DFT results

crystal; symmetry; system; functional; remark; result
anti-CdI2-type dititanium monoxide; P-3m1; Pb-on-Ti substitution (PbTi), substitution level 1/18; revTPSS; doubtful: it includes the strain energy of another functional's geometry; energy of substitution 3.4 eV
barium iridium zinc oxide Ba2IrZnO6; Fm-3m; S-on-O substitution (SO), 4.17% S doping; r²SCAN; not the ground state; calculated HOMO-LUMO energy gap ΔE_HL 0.174 eV
molybdenum ruthenium cobalt silicide Mo3RuCo2Si3; P3m1; (11-20)-oriented surface, slab thickness = 7.9 Å; r²SCAN; -; work function 4.4 eV
intermetallic Ta7Nb9; Pm-3m; neutral Ta vacancy (VTa) (site 3 of 3), supercell size: 32 atoms, chemical potential limit: Nb-rich; HSE06; doubtful: it includes the strain energy of another functional's geometry; defect formation energy 2.4 eV
scandium aluminum nitride Sc6Al2N; Fm-3m; neutral H at an interstitial site (H_{i}), pure-element reservoirs, 36-atom supercell; LAK; doubtful: it includes the strain energy of another functional's geometry; defect formation energy -0.6 eV
intermetallic Pt3Pd2Zn4; P-3m1; (11-20)-oriented surface, slab thickness = 8.5 Å; HISS; -; calculated E_g 0.0 eV
intermetallic Mg6IrZn; I4/mmm; Sn-on-Zn substitution (SnZn), substitution level 1/9; PBEsol; doubtful; energy of substitution 0.5 eV
Ag2ZnI4; Pmn21; Ga substituting for Zn, 1 in 4; PBEsol; -; energy of substitution 1.1 eV